DFT results

crystal, space group, method, remark, result, lab value
Cd₃HgTe₄, I-42m, GW (G₀W₀@r2SCAN), -, calculated E_g^dir 1.27 eV; Z factor at the valence band edge 0.76; QP weight at the CBM 0.78; calculated E_g^SOC 1.02 eV; calculated spin-orbit-corrected direct band-gap energy 1.02 eV, "Cd0.75Hg0.25Te (alloy, F-43m): optical gap 1.03 eV (film, electrodeposited, annealed at 300 C, optical absorption), optical gap 1.15 eV (film, electrodeposited as x = 0.72, annealed at 300 C with Hg loss, optical absorption)"
PuFrSbO₆, C2/m, DFT (r2SCAN), -, calculated E_g^dir 0.43 eV; calculated E_g^SOC 0.34 eV, -
YTmRb₂S₄, P2/m, hybrid DFT (HSE06), 4f levels left out, calculated E_g^dir 3.24 eV, -
W₂Gd₂O₇, I4₁/a, hybrid DFT (HSE06), -, calculated E_g^dir 1.18 eV, -